Formula & Case & Theory & Remark & Shortest hydrogen bond (O-H···O, from the surface's H to the acceptor) [Å] \\
\hline
butanal adsorbed on amorphous SiO2 with 2.1 OSiMe3 and 2.1 OH per nm² & undissociated, 0.69 molecules/nm² & r2SCAN+rVV10 & one small patch, and a learned potential made the glass; the surface is metastable, as it has a lower form; at best metastable, as a reacted form is lower in r2SCAN+rVV10 & 1.70 \\